| formula | symmetry | system | functional | remark | result |
|---|---|---|---|---|---|
| a single Na adatom on Au(100) | - | - | PBEsol | the same calculation in r2SCAN+rVV10 missed its lab check on metal adatoms | ΔE_ads from the free atom (negative = exothermic) -2.538 eV |
| amorphous Si3N4 slab bearing 4.3 NH2 and 4.3 NH per square nanometer of surface | - | etch step (*N)SiF3 + H2O(g) → *NH + SiF3(OH)(g) (H2O breaking the last Si-N back bond; once the site has reacted with 2 HF), initial coordination shell of the reacting Si: 3 F at 1.57, 1.58 and 1.59 Å plus 1 N at 1.68 Å, scissile bond 1.68 Å, supercell area 1.16 nm² | r²SCAN+rVV10 | not checked against measurements; one patch of a glass that a learned potential made; one site of one small amorphous model; the reference surface relaxed to a lower form; the surface is metastable, as it has a lower form | reactant adsorption energy (negative if bound) -0.66 eV |
| first intermediate in the aqueous cleavage of the Sn-O bond of Sn(CH3)(OH)2-OSn(OH)2CH3 (a cluster model of a tin-oxo resist) by oxalic acid | - | 3 further explicit waters, etchant at 1 mol/L, a path on which the metal first binds the new group; at this point: with the bond whole and a new group other than water on the metal | ωB97M-V/SMD//B3LYP-D4 | - | Wiberg bond index of the Sn–O bond to the leaving group 0.40; intrinsic atomic orbital (IAO) charge of the departing oxygen -0.82 e |
| free-standing (101) slab of polar orthorhombic (Pca21) Hf0.5Zr0.5O2 with 8 cation layers | - | c as the polar axis, Hf and Zr alternating plane by plane, 1 O removed from each face of the 37 Å² slab cell with 2 Cl added for each one | r²SCAN+rVV10 | not checked against measurements; it may have no barrier to the lower form; only metastable | mean Bader charge of the cations in cation layer 7 from the face the polarization points toward 2.67 e; mean Bader charge of the cations in cation layer 8 from the face the polarization points toward 2.61 e |
| first intermediate in the aqueous cleavage of the Zr-O bond of Zr(OSiH3)2(OH)-OSiH3 (a cluster model of a silicate of Zr) by HF | - | 3 further explicit waters, etchant at 1 mol/L, a path on which the metal first binds the new group; at this point: with the bond whole and a new group other than water on the metal | B3LYP-D4/C-PCM | - | Zr–O_LG distance (LG: leaving group) 2.076 Å; zirconium–fluorine distance in the new bond 2.011 Å; angle between the newly bound group and the leaving group at the reaction center 161 ° |
| amorphous oxide of Ga and Zn in the atomic ratio 1:1 | - | O atom (neighbours Ga at 1.87 Å (which has 4 O), Ga at 1.93 Å (3 O), Zn at 2.10 Å (4 O); 2.94 Å from the defect) at an O vacancy (charge 0; the missing O was bonded to 2 Ga and 1 Zn; nearest metals Ga at 1.2 Å, Ga at 1.6 Å, Zn at 2.1 Å, Zn at 2.8 Å and Ga at 3.2 Å) | LAK ΔSCF on r²SCAN geometries | not checked against measurements; a learned potential made the glass | O 1s core-level binding energy shift relative to the O average in the defect-free film 0.05 eV |
| the reaction PH* → H* + P* on Co/Si-terminated CoSi2(110) | - | - | RPBE//rev-vdW-DF2 | not checked against measurements | energy of reaction with all species adsorbed separately -0.48 eV |
| solid Cr(C10H15N)(CO)3 (C10H15N has SMILES CC(c1ccccc1)N(C)C) | - | crystalline molecular solid of P212121 symmetry, 4 formula units per primitive unit cell | r²SCAN+rVV10//rev-vdW-DF2 | the same calculation in rev-vdW-DF2 missed its lab check on differences between like compounds | static energy of sublimation ΔE_sub, phonons and molecular vibrations excluded 123.2 kJ/mol; Δ_subH at 298 K 117.6 kJ/mol |
| alpha-Al2O3 | R-3c | N on O's site next to interstitial Cu, charge +2, spin 1, about C1 symmetry, nucleus: Al with 5 O at 1.81 to 2.03 Å, 1 N at 1.95 Å and 1 Cu at 2.26 Å, 2.26 Å from the atom with the most spin | HSE06 | - | quadrupole coupling constant C_Q(²⁷Al) -6.97 MHz; electric field gradient asymmetry parameter 0.04; atomic spin population (Voronoi partitioning) -0.005 electrons; s-projected spin magnetization within the atom's PAW sphere -0.002 electrons; l = 1 component of the spin population in the atom's PAW sphere -0.003 electrons |
| ClF3 adsorbed on the clean Ni(111) surface | - | coverage 1.20 per nm², reacted: split into Cl (on Ni) and 3 × F (on Ni), 3 Cl-F bonds opened | r²SCAN+rVV10 | - | shortest bond length between an Cl atom of the adsorbate and an Ni atom of the surface 2.27 Å; shortest bond length between an F atom of the adsorbate and an Ni atom of the surface 1.97 Å |
| initially bare Mo(100), then modified (added F: 5.1 per nm²) | - | recoil ejection of MoF from the surface, kick along the outward normal to the group MoF as a whole with ligands that it shared with its neighbours, which has 9 Mo-Mo and 1 F-Mo bonds to the surface and whose Mo lies 1.48 Å below the highest atom, 0.79 nm² cell at 0 K, one trajectory after a recoil of 7.331 eV | r²SCAN molecular dynamics | - | E_kin,⊥(MoF) at t = 186.34 fs 0.59 eV; E_kin,⊥(MoF) at t = 238.65 fs 0.40 eV |
| Ti2AlN | P63/mmc | Sb diffusion by exchange with a vacancy, substituting for Al, as a complex with a vacant Al site | RPBE on r²SCAN geometries | the same calculation in r2SCAN missed its lab check; diffusion in real samples may be far faster | diffusion activation energy at the equilibrium vacancy concentration, bulk Al reference 3.30 eV |